Calculated properties

Sc2InN (space group P63/mmc) by r2SCAN+SOC → density of states N(E) averaged over approximately EF ± 0.2 eV 0.534 states/eV per atom
Ta₅Mo₄Pt (space group P4/mmm, No. 123) by PBEsol → density of states N(E) averaged over approximately EF ± 0.2 eV 0.753 states/eV per atom